Crystal, Space group, Method, net magnetization [μB/atom]
LiV(OH)6, R3, r2SCAN+U+rVV10, 0.0